Computed values

r2SCAN+rVV10 predicts that RhLa4PTe2 (P2/m) has an interband part of Im ε(ω) at a photon energy of 0.5 eV of 27, an interband part of Im ε(ω) at a photon energy of 0.75 eV of 10, an interband part of Im ε(ω) at a photon energy of 1 eV of 4.6, an interband part of Im ε(ω) at a photon energy of 1.25 eV of 3.1, an interband part of Im ε(ω) at a photon energy of 1.5 eV of 2.7 and an interband part of Im ε(ω) at a photon energy of 2 eV of 8.0.
r²SCAN predicts that Y3Pt12Sn (P4/mmm) has an interband part of Im ε(ω) at a photon energy of 0.5 eV of 57, an interband part of Im ε(ω) at a photon energy of 0.75 eV of 35, an interband part of Im ε(ω) at a photon energy of 1 eV of 29, an interband part of Im ε(ω) at a photon energy of 1.25 eV of 23, an interband part of Im ε(ω) at a photon energy of 1.5 eV of 23 and an interband part of Im ε(ω) at a photon energy of 2 eV of 26.
r²SCAN predicts that Ga2CoFe (I4/mmm) has an interband part of Im ε(ω) at a photon energy of 0.5 eV of 18, an interband part of Im ε(ω) at a photon energy of 0.75 eV of 30, an interband part of Im ε(ω) at a photon energy of 1 eV of 26, an interband part of Im ε(ω) at a photon energy of 1.25 eV of 32, an interband part of Im ε(ω) at a photon energy of 1.5 eV of 31 and an interband part of Im ε(ω) at a photon energy of 2 eV of 21.
r²SCAN gives IrYAs (P-62m) an interband part of Im ε(ω) at a photon energy of 3 eV of 15 and an interband part of Im ε(ω) at a photon energy of 5 eV of 11.
r²SCAN predicts that La3Pt2AuIn3 (P-62m) has an interband part of Im ε(ω) at a photon energy of 0.5 eV of 37, an interband part of Im ε(ω) at a photon energy of 0.75 eV of 21, an interband part of Im ε(ω) at a photon energy of 1 eV of 23, an interband part of Im ε(ω) at a photon energy of 1.25 eV of 31, an interband part of Im ε(ω) at a photon energy of 1.5 eV of 35 and an interband part of Im ε(ω) at a photon energy of 2 eV of 17.
r²SCAN predicts that Pd5Mg2Y (I4/mmm) has an interband part of Im ε(ω) at a photon energy of 3 eV of 13 and an interband part of Im ε(ω) at a photon energy of 5 eV of 6.0.
r²SCAN gives Ba2Pd3AgGa4 (P-4m2) an interband part of Im ε(ω) at a photon energy of 0.5 eV of 92, an interband part of Im ε(ω) at a photon energy of 0.75 eV of 51, an interband part of Im ε(ω) at a photon energy of 1 eV of 34, an interband part of Im ε(ω) at a photon energy of 1.25 eV of 28, an interband part of Im ε(ω) at a photon energy of 1.5 eV of 25 and an interband part of Im ε(ω) at a photon energy of 2 eV of 15.
r²SCAN predicts that Zr2Pd3Pt4 (C2/m) has an interband part of Im ε(ω) at a photon energy of 0.5 eV of 50, an interband part of Im ε(ω) at a photon energy of 0.75 eV of 40, an interband part of Im ε(ω) at a photon energy of 1 eV of 44, an interband part of Im ε(ω) at a photon energy of 1.25 eV of 35, an interband part of Im ε(ω) at a photon energy of 1.5 eV of 33 and an interband part of Im ε(ω) at a photon energy of 2 eV of 26.
r²SCAN gives Mg4In5Sn2 (P2/m) an interband part of Im ε(ω) at a photon energy of 0.5 eV of 201, an interband part of Im ε(ω) at a photon energy of 0.75 eV of 108, an interband part of Im ε(ω) at a photon energy of 1 eV of 64, an interband part of Im ε(ω) at a photon energy of 1.25 eV of 44, an interband part of Im ε(ω) at a photon energy of 1.5 eV of 30 and an interband part of Im ε(ω) at a photon energy of 2 eV of 16.
r²SCAN gives Ti2Ni2Sb (P4/mbm) an interband part of Im ε(ω) at a photon energy of 0.5 eV of 55, an interband part of Im ε(ω) at a photon energy of 0.75 eV of 56, an interband part of Im ε(ω) at a photon energy of 1 eV of 42, an interband part of Im ε(ω) at a photon energy of 1.25 eV of 31, an interband part of Im ε(ω) at a photon energy of 1.5 eV of 33 and an interband part of Im ε(ω) at a photon energy of 2 eV of 32.
r²SCAN gives ZnCuPdZr (F-43m) an interband part of Im ε(ω) at a photon energy of 3 eV of 11 and an interband part of Im ε(ω) at a photon energy of 5 eV of 15.
r2SCAN+rVV10 gives BiSb4S8 (F-43m) an interband part of Im ε(ω) at a photon energy of 0.5 eV of 11, an interband part of Im ε(ω) at a photon energy of 0.75 eV of 1.4, an interband part of Im ε(ω) at a photon energy of 1 eV of 0.94, an interband part of Im ε(ω) at a photon energy of 1.25 eV of 0.46, an interband part of Im ε(ω) at a photon energy of 1.5 eV of 0.07 and an interband part of Im ε(ω) at a photon energy of 2 eV of 4.5.
r²SCAN predicts that Al2Pt2Pd (P4/mbm) has an interband part of Im ε(ω) at a photon energy of 3 eV of 11 and an interband part of Im ε(ω) at a photon energy of 5 eV of 6.8.
r²SCAN gives Hf3Ni12Sn (P4/mmm) an interband part of Im ε(ω) at a photon energy of 3 eV of 20 and an interband part of Im ε(ω) at a photon energy of 5 eV of 9.0.
r²SCAN predicts that AgIr3Ba4 (Pm) has an interband part of Im ε(ω) at a photon energy of 0.5 eV of 27, an interband part of Im ε(ω) at a photon energy of 0.75 eV of 30, an interband part of Im ε(ω) at a photon energy of 1 eV of 25, an interband part of Im ε(ω) at a photon energy of 1.25 eV of 17, an interband part of Im ε(ω) at a photon energy of 1.5 eV of 16 and an interband part of Im ε(ω) at a photon energy of 2 eV of 15.
r²SCAN predicts that Mo2GeC (P63/mmc) has an interband part of Im ε(ω) at a photon energy of 0.5 eV of 100, an interband part of Im ε(ω) at a photon energy of 0.75 eV of 38, an interband part of Im ε(ω) at a photon energy of 1 eV of 28, an interband part of Im ε(ω) at a photon energy of 1.25 eV of 30, an interband part of Im ε(ω) at a photon energy of 1.5 eV of 28 and an interband part of Im ε(ω) at a photon energy of 2 eV of 22.
r²SCAN gives AuYGe (P-62m) an interband part of Im ε(ω) at a photon energy of 0.5 eV of 22, an interband part of Im ε(ω) at a photon energy of 0.75 eV of 18, an interband part of Im ε(ω) at a photon energy of 1 eV of 24, an interband part of Im ε(ω) at a photon energy of 1.25 eV of 26, an interband part of Im ε(ω) at a photon energy of 1.5 eV of 24 and an interband part of Im ε(ω) at a photon energy of 2 eV of 20.
r2SCAN+rVV10 gives Y8Si3Te4Se (R-3m) an interband part of Im ε(ω) at a photon energy of 0.5 eV of 3.4, an interband part of Im ε(ω) at a photon energy of 0.75 eV of 0.98, an interband part of Im ε(ω) at a photon energy of 1 eV of 2.1, an interband part of Im ε(ω) at a photon energy of 1.25 eV of 6.4, an interband part of Im ε(ω) at a photon energy of 1.5 eV of 9.2 and an interband part of Im ε(ω) at a photon energy of 2 eV of 10.
r²SCAN gives AlPdIrSc (F-43m) an interband part of Im ε(ω) at a photon energy of 3 eV of 10 and an interband part of Im ε(ω) at a photon energy of 5 eV of 12.
r²SCAN gives Ga2PdRh4Fe (P4/mmm) an interband part of Im ε(ω) at a photon energy of 0.5 eV of 17, an interband part of Im ε(ω) at a photon energy of 0.75 eV of 21, an interband part of Im ε(ω) at a photon energy of 1 eV of 33, an interband part of Im ε(ω) at a photon energy of 1.25 eV of 38, an interband part of Im ε(ω) at a photon energy of 1.5 eV of 37 and an interband part of Im ε(ω) at a photon energy of 2 eV of 28.
r²SCAN predicts that W5Nb (Cmmm) has an interband part of Im ε(ω) at a photon energy of 3 eV of 21 and an interband part of Im ε(ω) at a photon energy of 5 eV of 21.
r²SCAN gives Ru3Zr2Hf (P4/mmm) an interband part of Im ε(ω) at a photon energy of 3 eV of 18 and an interband part of Im ε(ω) at a photon energy of 5 eV of 15.
r²SCAN predicts that Pd4Se (P-421c) has an interband part of Im ε(ω) at a photon energy of 3 eV of 12 and an interband part of Im ε(ω) at a photon energy of 5 eV of 6.9.
r²SCAN predicts that SrCu4BiP2 (P4/mmm) has an interband part of Im ε(ω) at a photon energy of 0.5 eV of 44, an interband part of Im ε(ω) at a photon energy of 0.75 eV of 41, an interband part of Im ε(ω) at a photon energy of 1 eV of 20, an interband part of Im ε(ω) at a photon energy of 1.25 eV of 14, an interband part of Im ε(ω) at a photon energy of 1.5 eV of 9.0 and an interband part of Im ε(ω) at a photon energy of 2 eV of 11.
r²SCAN gives La3PdPt2Sn3 (P-62m) an interband part of Im ε(ω) at a photon energy of 3 eV of 13 and an interband part of Im ε(ω) at a photon energy of 5 eV of 9.0.
r²SCAN predicts that Cu5Ni5La2 (Pmmm) has an interband part of Im ε(ω) at a photon energy of 3 eV of 12 and an interband part of Im ε(ω) at a photon energy of 5 eV of 6.5.
r²SCAN gives NbIr (Pmma) an interband part of Im ε(ω) at a photon energy of 3 eV of 27 and an interband part of Im ε(ω) at a photon energy of 5 eV of 14.
r²SCAN gives RuCr2Nb3 (P4/mmm) an interband part of Im ε(ω) at a photon energy of 3 eV of 26 and an interband part of Im ε(ω) at a photon energy of 5 eV of 17.
r²SCAN gives Ru3MnTi4 (P4/mmm) an interband part of Im ε(ω) at a photon energy of 0.5 eV of 54, an interband part of Im ε(ω) at a photon energy of 0.75 eV of 33, an interband part of Im ε(ω) at a photon energy of 1 eV of 29, an interband part of Im ε(ω) at a photon energy of 1.25 eV of 27, an interband part of Im ε(ω) at a photon energy of 1.5 eV of 26 and an interband part of Im ε(ω) at a photon energy of 2 eV of 31.
r²SCAN predicts that BiAu3Ba4 (I4/mmm) has an interband part of Im ε(ω) at a photon energy of 3 eV of 5.4 and an interband part of Im ε(ω) at a photon energy of 5 eV of 4.3.
r²SCAN gives Ir2Mg4B3 (C2/m) an interband part of Im ε(ω) at a photon energy of 0.5 eV of 25, an interband part of Im ε(ω) at a photon energy of 0.75 eV of 20, an interband part of Im ε(ω) at a photon energy of 1 eV of 17, an interband part of Im ε(ω) at a photon energy of 1.25 eV of 13, an interband part of Im ε(ω) at a photon energy of 1.5 eV of 10 and an interband part of Im ε(ω) at a photon energy of 2 eV of 11.
r²SCAN gives Sn9Ca2Sr (P4/mmm) an interband part of Im ε(ω) at a photon energy of 0.5 eV of 195, an interband part of Im ε(ω) at a photon energy of 0.75 eV of 132, an interband part of Im ε(ω) at a photon energy of 1 eV of 86, an interband part of Im ε(ω) at a photon energy of 1.25 eV of 47, an interband part of Im ε(ω) at a photon energy of 1.5 eV of 39 and an interband part of Im ε(ω) at a photon energy of 2 eV of 18.